[HSE] Sn5Si (Cmc2_1): ΔE_mix vs. Cmcm Si and Cmcm Sn = 68.31 meV/atom
[HSE] SnSi3 (Cm): ΔE_mix vs. Cmcm Si and Cmcm Sn = 101.7 meV/atom